The reaction C2H5* + H* → C2H6(g) (recombinative desorption) at two bonded surface atoms (Ga-C2H5 and As-H) on otherwise clean (110)-oriented GaAs surface (1.35 nm² cell) was studied in r2SCAN+rVV10, where its d(C–H) at the TS (bond formed) equals 1.61 Å, its R(Ga-C) in the transition-state geometry, bond broken equals 2.15 Å, its R(As-H) in the transition-state geometry, bond broken equals 1.83 Å and its lower bound on ν_imag at the transition state equals 1105 cm⁻¹. Within r2SCAN+rVV10, the reaction Ga(C2H5)3(g) + H* → Ga(C2H5)2* + C2H6(g) (exchange with a surface group; the molecule's C atom bonds to the surface group's H atom, and the rest of the molecule stays on the surface) at a surface N atom on H-covered InN(000-1) (H on three top atoms in four, 1.30 nm² cell) is found to have a d(C–H) at the TS (bond formed) of 1.34 Å, a R(Ga-C) in the transition-state geometry, bond broken of 2.43 Å, a R(N-H) in the transition-state geometry, bond broken of 1.41 Å and a lower bound on ν_imag at the transition state of 1290 cm⁻¹.